First-principles data

crystal, space group, case, theory, remark, result
VTaCSi, "P-3m1, No. 164", -, r2SCAN+SOC, -, electronic density of states near the Fermi level (within about 0.4 eV) 0.404 states/eV per atom
Fe2B3, "P63/mmc, No. 194", "Ni_Fe, 6.25% Ni substitution", PBEsol, -, electronic density of states near the Fermi level (within about 0.4 eV) 0.397 states/eV per atom
C11b Cr2Al, I4/mmm, -, r2SCAN+rVV10, -, electronic density of states near the Fermi level (within about 0.4 eV) 0.715 states/eV per atom
TaAu5, Amm2, "neutral Au vacancy (site 3 of 5), 36-atom cell", SG4, -, electronic density of states near the Fermi level (within about 0.4 eV) 0.511 states/eV per atom
Nb2TiVS8, "Cmmm, No. 65", -, AM05, -, electronic density of states near the Fermi level (within about 0.4 eV) 0.605 states/eV per atom
Sc3TlB, Pm-3m, -, PBEsol, -, electronic density of states near the Fermi level (within about 0.4 eV) 0.993 states/eV per atom
La2ZnVO6, "R-3, No. 148", -, PBEsol, -, electronic density of states near the Fermi level (within about 0.4 eV) 0.362 states/eV per atom; spin polarization around the Fermi energy 96.38 %; maximum local spin moment 0.787 μ_B
Cu3SbS4, "Pmn21, No. 31", "Ge_Sb, substituted fraction x = 1/4", r2SCAN+SOC, -, electronic density of states near the Fermi level (within about 0.4 eV) 0.292 states/eV per atom
SnMoO4, "I41md, No. 109", "Ta_Mo, substituted fraction x = 1/4", PBEsol, not the ground state, electronic density of states near the Fermi level (within about 0.4 eV) 0.266 states/eV per atom; spin polarization around the Fermi energy 36.58 %; net spin magnetic moment per cell 6.292 μ_B; maximum local spin moment 1.337 μ_B
Sc2Ru3In, "Cmmm, No. 65", "In_Sc (q = 0), supercell of 24 atoms", HSE06, -, electronic density of states near the Fermi level (within about 0.4 eV) 0.610 states/eV per atom
Zr4PdAg, P4/mmm, "neutral Pd-on-Ag antisite, 24-atom cell", HSE06, -, electronic density of states near the Fermi level (within about 0.4 eV) 0.497 states/eV per atom
Sc4RuCu2Ga, R-3m, "neutral Ga vacancy, 32-atom cell", LDA, -, electronic density of states near the Fermi level (within about 0.4 eV) 0.715 states/eV per atom
Y4CoGa3, "Pmm2, No. 25", "V_Ga (q = 0) (site 1 of 3), supercell of 32 atoms", LDA, -, electronic density of states near the Fermi level (within about 0.4 eV) 0.974 states/eV per atom
Pd8AgZn2, "C2/m, No. 12", -, SOGGA, -, electronic density of states near the Fermi level (within about 0.4 eV) 0.854 states/eV per atom
YFeIn5, "Pmmm, No. 47", "Zr_Y, substituted fraction x = 1/4", PBEsol, -, electronic density of states near the Fermi level (within about 0.4 eV) 0.471 states/eV per atom; net spin magnetic moment per cell 0.001 μ_B; maximum local spin moment 1.749 μ_B
LaAuIn3, Fmm2, -, BEEF-vdW, -, electronic density of states near the Fermi level (within about 0.4 eV) 0.469 states/eV per atom